First-principles data

Within r2SCAN, LaY2BiTa2O12 [P2/c] is found to have a work of adhesion Wad on Ag(111) (r2SCAN) of 1.43 J m-2.